Simulation summary

With GGA-PBEsol, we obtain for Al₄CuCo₃ (space group P4/mmm, No. 123) an elastic stiffness c33 of 241.1 GPa, an elastic stiffness c44 of 137.8 GPa, a ν_H of 0.249, a longitudinal wave speed c_L in a polycrystal of 7.116 km s⁻¹, a S-wave velocity of the polycrystalline material of 4.115 km s⁻¹ and a θ_D from elastic constants of 600.1 K. Calculations on Tl₁₃Na₃K₈ (space group R3̄m, No. 166) with GGA-PBEsol yield an elastic stiffness c33 of 30.35 GPa, an elastic stiffness c44 of 9.95 GPa and a ν_H of 0.259. Calculations on Ga₃ZnIr₄Ca₂ (space group P4̄m2, No. 115) with HSE yield an elastic stiffness c33 of 168.4 GPa, an elastic stiffness c44 of 34.95 GPa and a ν_H of 0.393. With r²SCAN, we obtain for NbNiO₄ (space group I4₁md, No. 109) an elastic stiffness c33 of 407.1 GPa, an elastic stiffness c44 of 100.4 GPa, a largest local magnetic moment (spin contribution) of 0.966 μ_B, a ν_H of 0.300, a longitudinal wave speed c_L in a polycrystal of 7.455 km s⁻¹ and a S-wave velocity of the polycrystalline material of 3.982 km s⁻¹. With GGA-PBEsol, we obtain for Ag₈LaTe₆ (space group R3̄, No. 148) an elastic stiffness c33 of 51.92 GPa, an elastic stiffness c44 of 10.83 GPa, a ν_H of 0.336, a longitudinal wave speed c_L in a polycrystal of 2.524 km s⁻¹, a S-wave velocity of the polycrystalline material of 1.254 km s⁻¹ and a θ_D from elastic constants of 143.0 K. Calculations on NbTa₂TiC₄ (space group P4mm, No. 99) with GGA-PBEsol yield an elastic stiffness c33 of 694.3 GPa, an elastic stiffness c44 of 180.7 GPa, a ν_H of 0.217, a longitudinal wave speed c_L in a polycrystal of 7.602 km s⁻¹, a S-wave velocity of the polycrystalline material of 4.572 km s⁻¹ and a θ_D from elastic constants of 682.4 K. Calculations on GaRh₂Ir₄Mo (space group P4/mmm, No. 123) with GGA-PBEsol yield an elastic stiffness c33 of 486.9 GPa, an elastic stiffness c44 of 224.4 GPa, a frequency of the highest optical mode at Γ in the computed cell of 211.6 cm⁻¹, a ΔH_mix relative to MoRh₆Ga (P4/mmm) and MoIr₆Ga (P4/mmm) of -12.86 meV/atom, a ν_H of 0.269 and a longitudinal wave speed c_L in a polycrystal of 5.674 km s⁻¹. Calculations on NbCaO₃ (space group R3c, No. 161) with GGA-PBEsol yield an elastic stiffness c33 of 158.9 GPa, an elastic stiffness c44 of 78.95 GPa, a ν_H of 0.334, a longitudinal wave speed c_L in a polycrystal of 7.130 km s⁻¹, a S-wave velocity of the polycrystalline material of 3.560 km s⁻¹ and a θ_D from elastic constants of 515.4 K. With r²SCAN, we obtain for MnY₂MgB (space group P4/mmm, No. 123) an elastic stiffness c33 of 153.6 GPa, an elastic stiffness c44 of 46.60 GPa, a largest local magnetic moment (spin contribution) of 3.277 μ_B, a ν_H of 0.189, a longitudinal wave speed c_L in a polycrystal of 5.718 km s⁻¹ and a S-wave velocity of the polycrystalline material of 3.541 km s⁻¹. With GGA-PBEsol, we obtain for PtPdGe (space group P3m1, No. 156) an elastic stiffness c33 of 156.9 GPa, an elastic stiffness c44 of 67.63 GPa, a ν_H of 0.360, a longitudinal wave speed c_L in a polycrystal of 4.201 km s⁻¹, a S-wave velocity of the polycrystalline material of 1.966 km s⁻¹ and a θ_D from elastic constants of 263.0 K. Calculations on Nb₃Ta₄C₇ (space group R3̄m, No. 166) with GGA-PBEsol yield an elastic stiffness c33 of 571.3 GPa, an elastic stiffness c44 of 268.6 GPa and a ν_H of 0.225. Calculations on La₄PSe₃ (space group I4/mmm, No. 139) with r²SCAN yield an elastic stiffness c33 of 173.5 GPa, an elastic stiffness c44 of 24.70 GPa, a ν_H of 0.269, a longitudinal wave speed c_L in a polycrystal of 4.591 km s⁻¹, a S-wave velocity of the polycrystalline material of 2.580 km s⁻¹ and a θ_D from elastic constants of 280.5 K. With GGA-PBEsol, we obtain for Ti₃HfC₂N₂ (space group P4mm, No. 99) an elastic stiffness c33 of 608.5 GPa, an elastic stiffness c44 of 187.3 GPa, a ν_H of 0.201, a longitudinal wave speed c_L in a polycrystal of 8.446 km s⁻¹, a S-wave velocity of the polycrystalline material of 5.167 km s⁻¹ and a θ_D from elastic constants of 782.0 K. With GGA-PBEsol, we obtain for Ga₆Pt₃NiLa (space group P6̄m2, No. 187) an elastic stiffness c33 of 181.5 GPa, an elastic stiffness c44 of 61.00 GPa, a frequency of the highest optical mode at Γ in the computed cell of 226.7 cm⁻¹, a ν_H of 0.345, a longitudinal wave speed c_L in a polycrystal of 4.314 km s⁻¹ and a S-wave velocity of the polycrystalline material of 2.096 km s⁻¹. Calculations on HfFeNiSi2 (space group I-4m2) with GGA-PBEsol yield an elastic stiffness c33 of 338.2 GPa, an elastic stiffness c44 of 112.2 GPa, a ν_H of 0.275, a longitudinal wave speed c_L in a polycrystal of 6.205 km s⁻¹, a S-wave velocity of the polycrystalline material of 3.457 km s⁻¹ and a θ_D from elastic constants of 485.4 K. Calculations on SnCu₂Sr (space group P6₃/mmc, No. 194) with r²SCAN yield an elastic stiffness c33 of 83.88 GPa, an elastic stiffness c44 of 14.62 GPa, a ν_H of 0.283, a longitudinal wave speed c_L in a polycrystal of 3.920 km s⁻¹, a S-wave velocity of the polycrystalline material of 2.157 km s⁻¹ and a θ_D from elastic constants of 252.3 K. Calculations on SrFeRhP2 (space group I-4m2) with HSE yield an elastic stiffness c33 of 108.1 GPa, an elastic stiffness c44 of 38.19 GPa, a ν_H of 0.248, a longitudinal wave speed c_L in a polycrystal of 5.459 km s⁻¹, a S-wave velocity of the polycrystalline material of 3.158 km s⁻¹ and a θ_D from elastic constants of 404.0 K. Calculations on Nb5W2 (space group I4/mmm) with GGA-PBEsol yield an elastic stiffness c33 of 313.9 GPa, an elastic stiffness c44 of 41.53 GPa, a ν_H of 0.374, a longitudinal wave speed c_L in a polycrystal of 5.016 km s⁻¹, a S-wave velocity of the polycrystalline material of 2.249 km s⁻¹ and a θ_D from elastic constants of 294.5 K. With GGA-PBEsol, we obtain for WTa₃C₃ (space group R3m, No. 160) an elastic stiffness c33 of 529.8 GPa, an elastic stiffness c44 of 147.6 GPa, a ν_H of 0.282, a longitudinal wave speed c_L in a polycrystal of 5.884 km s⁻¹, a S-wave velocity of the polycrystalline material of 3.241 km s⁻¹ and a θ_D from elastic constants of 471.8 K. Calculations on NbZrHfN₂ (space group R3m, No. 160) with GGA-PBEsol yield an elastic stiffness c33 of 414.8 GPa, an elastic stiffness c44 of 131.8 GPa and a ν_H of 0.266. Calculations on Li3Hg2In3S8 (space group P-4) with r²SCAN yield an elastic stiffness c33 of 59.59 GPa, an elastic stiffness c44 of 25.77 GPa, a ν_H of 0.333, a longitudinal wave speed c_L in a polycrystal of 3.839 km s⁻¹, a S-wave velocity of the polycrystalline material of 1.921 km s⁻¹ and a θ_D from elastic constants of 223.6 K. Calculations on SnRhSr (space group P4/nmm, No. 129) with GGA-PBEsol yield an elastic stiffness c33 of 67.09 GPa, an elastic stiffness c44 of 22.88 GPa, a ν_H of 0.270, a longitudinal wave speed c_L in a polycrystal of 3.635 km s⁻¹, a S-wave velocity of the polycrystalline material of 2.040 km s⁻¹ and a θ_D from elastic constants of 231.1 K. With r²SCAN, we obtain for Ta₃Ti₃GeSi₂ (space group P6̄2m, No. 189) an elastic stiffness c33 of 262.5 GPa, an elastic stiffness c44 of 115.5 GPa, a ν_H of 0.280, a longitudinal wave speed c_L in a polycrystal of 5.747 km s⁻¹, a S-wave velocity of the polycrystalline material of 3.175 km s⁻¹ and a θ_D from elastic constants of 419.2 K. With GGA-PBEsol, we obtain for CuCo₄Sc₅ (space group P4/mmm, No. 123) an elastic stiffness c33 of 193.6 GPa, an elastic stiffness c44 of 54.89 GPa, a ν_H of 0.305, a longitudinal wave speed c_L in a polycrystal of 5.783 km s⁻¹, a S-wave velocity of the polycrystalline material of 3.060 km s⁻¹ and a θ_D from elastic constants of 413.8 K.